DFT results

Q: What does r2SCAN+rVV10 give for wurtzite Al0.67Sc0.33N alloyed with Ca and Hf at 8.33% and 8.33% of the cation sites, respectively (relaxed lattice parameters and positions (zero stress), one Al24Sc16Hf4Ca4N48 SQS, no configurational averaging) (remark: this method missed its lab check; functionals disagree widely)?
A: The electromechanical coupling kt² is 33.1 %.

Task: estimate the LAK on r2SCAN geometries result for an H atom (of a hydroxyl; nearest O at 0.983 and 1.80 Å; its O has Ga at 1.95 Å (which has 5 O), In at 2.37 Å (4 O), In at 2.39 Å (6 O)) at interstitial H (charge -1; as a hydroxyl; nearest metals Ga at 2.5 Å, In at 2.7 Å, Ga at 2.8 Å, In at 3.1 Å and Ga at 3.3 Å) in amorphous indium-gallium oxide (1:1 In:Ga) (remark: such values missed their lab check, which had only other elements; a learned potential made the glass; it may ionize in a larger cell; metals trap two of the electrons, and in HSE06 such forms are almost never as stable as charge +1; includes a lasting rearrangement of the glass).
Answer: quadrupole coupling C_Q of ²H 0.239 MHz and field-gradient asymmetry η 0.03

Q: What does optB88-vdW//rev-vdW-DF2 give for MoO(H2O)(NH)* → MoO(NH)* + H2O* on the Mo/N-terminated β-Mo2N(001) surface (remark: this method puts whole depositions too far uphill)?
A: The reaction energy (each species adsorbed separately) is -0.06 eV.

Task: estimate the r2SCAN molecular dynamics result for one impact of a neutral 5 eV H atom on pristine molybdenum (110) surface (perpendicular impact on a slab at 0 K, lateral offsets of 0.87 Å from an uppermost Mo and 0.84 Å from Mo lying 2.1 Å below the top, depth positive below the highest host atom) (remark: the total energy wasn't well conserved; one trajectory, not a mean; leaves out the loss to the electrons, which may be larger).
Answer: kinetic energy of the projectile (at 0.3 fs) 5.73 eV, kinetic energy of the projectile (at 2.1 fs) 6.85 eV, kinetic energy of the projectile (at 3.8 fs) 7.38 eV, kinetic energy of the projectile (at 5.6 fs) 4.23 eV, kinetic energy of the projectile (at 5.9 fs) 3.88 eV and kinetic energy of the projectile (at 7.7 fs) 6.74 eV

Task: estimate the r2SCAN meta-GGA result for RhAl (rhodium aluminide) (space group Pm-3m, #221) (sheared along [-1-11] on (112), cell otherwise free to relax).
Answer: distance between the Rh-Rh neighbours that the load stretches most (at 0% shear strain) 2.976 Å, distance between the Rh-Rh neighbours that the load stretches most (at 1.4% shear strain) 2.997 Å, distance between the Rh-Rh neighbours that the load stretches most (at 3.5% shear strain) 3.033 Å, distance between the Rh-Rh neighbours that the load stretches most (at 7% shear strain) 3.100 Å, distance between the Rh-Rh neighbours that the load stretches most (at 10.5% shear strain) 3.167 Å and distance between the Rh-Rh neighbours that the load stretches most (at 14% shear strain) 3.232 Å

Task: estimate the optB88-vdW//rev-vdW-DF2 result for H2_ad → 2 H_ad on Ru(10-11) (remark: the same calculation in rev-vdW-DF2 missed its lab check; it probably has a faster way to split).
Answer: activation barrier from the adsorbed reactant 0.05 eV and energy of the transition state relative to the gas-phase reactant -0.42 eV

Task: estimate the r2SCAN meta-GGA result for an O vacancy in amorphous In-Ga-Zn oxide (In:Ga:Zn = 2:1:2) (161-atom sample no. 4) (remark: a learned potential made the glass; not checked against measurements).
Answer: mean energy over all O sites, relative to the most stable form found (charge +2, each only locally relaxed) 1.72 eV and standard deviation of the energy over all O sites (charge +2, each only locally relaxed) 0.75 eV

Q: What does LDA on PBEsol geometries give for randomly placed Pt vacancies in PtAl (space group P213) (6.2 per 100 lattice sites, or 12% of the Pt sites)?
A: The density of states at the Fermi level is 0.23 states/(eV atom).

Task: estimate the transition-state theory on RPBE//r2SCAN+rVV10 result for the etch step (*O)3SiF + HF(g) + H2O(g) → (*O)2SiF2 + *OH + H2O(g) (HF breaking the Si-O back bond, with H2O as the proton's relay) on α-quartz SiO2(10-10) with 7.6 vicinal silanols per nm² (cell area 1.31 nm²) (remark: r2SCAN+rVV10 missed its lab check on barriers; a higher saddle may lie on the way; a lower path may exist; the reference surface relaxed to a lower form).
Answer: log10 of the rate constant of crossing the barrier in s⁻¹ (from the adsorbed state, 25 °C) -29.1, log10 of the rate constant of crossing the barrier in s⁻¹ (from the adsorbed state, 250 °C) -11.8 and log10 of the rate constant of crossing the barrier in s⁻¹ (from the adsorbed state, 600 °C) -2.7

Task: estimate the RPBE on r2SCAN geometries result for ruthenium in place of an tungsten atom in amorphous Ta40W35Si25 (site average) (remark: not checked against measurements; a learned potential made the glass; only 2 sites gave a value; sites were chosen for an easy hop of the host's atom).
Answer: binding energy to a neighbouring W vacancy (positive if they attract) 0.13 eV, barrier to hop into a neighbouring W vacancy 1.17 eV and activation energy of the vacancy hop relative to W's own (barrier difference less binding) -0.38 eV

Q: What does scalar-relativistic CCSD(T) give for an isolated system of one neutral lithium atom and one neutral rhenium atom (b = 0 trajectory on the lowest electronic state found, as a function of relative translational energy) (remark: not checked against measurements; lacks spin-orbit coupling, which matters here)?
A: The distance of closest approach (at 1 eV) is 1.866 Å, the distance of closest approach (at 3 eV) is 1.621 Å, the distance of closest approach (at 10 eV) is 1.252 Å, the distance of closest approach (at 30 eV) is 0.993 Å and the distance of closest approach (at 100 eV) is 0.741 Å.

Task: estimate the PBEsol on r2SCAN+rVV10 geometries result for a short-circuited V(110)/HfO2(001)/V(110) capacitor with a polar Pca2_1 film (t = 8 cation planes, V (bcc) strained to film, abrupt, single-domain, P relative to Fm-3m fluorite) (remark: not checked against measurements).
Answer: out-of-plane electric field in the film (negative if it opposes the polarization) -1.6 MV/cm

Task: estimate the r2SCAN + SOC result for GaLaMg (space group P-62m, #189) (structure optimized with r2SCAN).
Answer: product ρλ of resistivity and mean free path (constant mean free path, along a) 192 ×10⁻¹⁶ Ω m², product ρλ of resistivity and mean free path (constant mean free path, along c) 90.0 ×10⁻¹⁶ Ω m² and product ρλ of resistivity and mean free path (constant mean free path, from the conductivity's mean over directions) 139 ×10⁻¹⁶ Ω m²

Task: estimate the r2SCAN + Landauer transport result for Zn at the Σ11 (113) symmetric tilt boundary about [1-10] in fcc Rh (dopant on Rh site, 2.78 dopant atoms/nm²) (remark: this method missed its lab check on pure metals' clean boundaries; may not be converged).
Answer: specific resistance added to the clean boundary's 0.122 fΩ m², specific resistance 0.316 fΩ m², mean electron reflection probability 42.7 % and Landauer conductance per area 1.353 ×10¹⁵ S/m²

Task: estimate the DLPNO-CCSD(T)/CBS//B3LYP-D4 plus ωB97M-V/SMD solvation result for the rupture of the Si–N linkage upon HF2⁻ attack on SiH(OH)2–NHSiH3 (a molecular model of silicon nitride) in aqueous media (3 additional explicit H₂O, etchant at 1 mol L⁻¹, associative reaction path) (remark: this method missed its lab check; ωB97M-V's Si-N barriers are far below those from measured etch rates).
Answer: Gibbs energy barrier at 25 °C (largest rise from the reactants or any minimum reached first) 65.4 kJ/mol and log10 of the Eyring rate per bond in s⁻¹ (25 °C, 1 mol/L of etchant) 1.3

Task: estimate the transition-state theory on rev-vdW-DF2//r2SCAN+rVV10 result for the reaction S (adatom) + Si (top layer) → S (top layer) + Si (adatom) (an adatom's exchange into the top layer) on adsorbate-free Si(001)-(2×1) strained biaxially by −3.0% in the surface plane (surface supercell of 2.22 nm²) (remark: not checked against measurements).
Answer: log10 of the rate constant of crossing the barrier in s⁻¹ (400 °C) 3.2, log10 of the rate constant of crossing the barrier in s⁻¹ (600 °C) 5.4, log10 of the rate constant of crossing the barrier in s⁻¹ (800 °C) 6.9 and log10 of the rate constant of crossing the barrier in s⁻¹ (1000 °C) 7.8